## a-GeSe, reaction Ge-Ge + CH3OH → Ge-OCH3 + H-Ge of one molecule with one Ge-Ge bond, typical-bond average, N = 3
r²SCAN on r²SCAN+rVV10 geometries results
remark: barely checked against measurements; a learned potential made the glass; probably about 0.2 eV too low, to judge by coupled cluster on molecules; many such bonds gave no path; at some sites the attacked bond doesn't fully break
barrier height from the molecule's lowest-energy configuration adjacent to the bond: 2.02 eV

## α-cristobalite SiO2(101) at a hydroxyl coverage of 4.9 nm⁻² (one OH per silanol Si), reaction O-H* + Si(OMe)4 + NH3 → O-Si(OMe)3* + MeOH + NH3 (first ligand exchange), simulation cell of area 1.63 nm²
HSE06-D3(BJ)//r²SCAN+rVV10 with a ωB97M-V cluster correction results
remark: r2SCAN+rVV10 missed its lab check on barriers; a lower path may exist
activation energy Ea measured from the adsorbed state: 0.70 eV
transition-state energy relative to the separated reactants: -1.02 eV
reverse activation energy relative to the adsorbed products: 0.74 eV
maximum rise in energy from any state to a later one on the full reaction and desorption profile: 1.07 eV

## hydroxylated α-Al2O3(0001), with 15.3 bridging OH per nm², reaction O-H* + Sb(OEt)3 → O-Sb(OEt)2* + EtOH (first ligand exchange), 1.37 nm² cell
RPBE//r²SCAN+rVV10 results
remark: r2SCAN+rVV10 missed its lab check on barriers
Ea, largest rise from a local minimum to a saddle point: 0.81 eV
transition-state energy relative to the separated reactants: 1.03 eV
ΔE‡_rev, largest rise from a minimum to a saddle: 0.01 eV
maximum uphill energy along the full pathway through desorption, from any state to any later one: 1.03 eV

## InSb(110) surface without adsorbates, reaction In(CH3)3(g) → In(CH3)2* + CH3* (dissociative adsorption; In(CH3)2 goes to the Sb atom and CH3 to the In atom) at two bonded surface atoms (bare In and bare Sb), surface supercell of 1.80 nm²
r²SCAN+rVV10 results
remark: this method missed its lab check on barriers; no saddle was found; the barrier from the intact adsorbed state is unknown
reaction barrier referenced to the starting point of the path: 0.00 eV

## otherwise bare AlN(11-20) surface, reaction N2H4(g) + H* → N2H3* + H2(g) (exchange with a surface group; the molecule's H atom bonds to the surface group's H atom, and the rest of the molecule stays on the surface) at a surface Al atom, simulation cell of area 1.07 nm²
rev-vdW-DF2//r²SCAN+rVV10 results
remark: not checked against measurements; the barrier may be largely the molecule's release from another site
activation energy Ea measured from the adsorbed state: 1.35 eV
transition-state energy relative to the separated reactants: -1.00 eV
barrier for the reverse step from an intermediate: 0.68 eV

## (10-14) CoCl2 with one additional CoCl2 unit, ligand transfer Cl* + Al(CH3)3 → CH3* + AlCl(CH3)2, which hands CH3 to the added Co atom (originally bonded to 4 Cl), cell area 1.49 nm²
RPBE//r²SCAN+rVV10 results
remark: r2SCAN+rVV10 missed its lab check on barriers; a higher saddle may lie on the way; a lower path may exist; the saddle covers only part of the step
Ea from the adsorbed state: -0.16 eV
transition-state energy relative to the separated reactants: 0.08 eV
effective activation energy Ea,eff (largest uphill climb from any state to a later one, desorption included): 0.60 eV

## clean copper (110) surface, reaction SiH4 → SiH3* + H* (dissociative adsorption), surface supercell of 1.08 nm²
r²SCAN+rVV10 results
remark: this method missed its lab check on barriers; a barrierless path may exist
Ea from the adsorbed state: 0.02 eV
transition-state energy relative to the separated reactants: -0.98 eV
activation energy of the reverse reaction: 0.19 eV

## Si(100)-2×1 saturated with coadsorbed NH2 and H (one pair per dimer, all NH2 on one side of the row), reaction N-H* + SiH2(NEt2)2 → N-SiH2(NEt2)* + HNEt2 (first ligand exchange), simulation cell of area 1.18 nm²
r²SCAN+rVV10 results
remark: this method missed its lab check on barriers; a higher saddle may lie on the way; crowded by its periodic images
activation energy Ea measured from the adsorbed state: 1.01 eV
transition-state energy relative to the separated reactants: 0.33 eV
maximum rise in energy from any state to a later one on the full reaction and desorption profile: 1.01 eV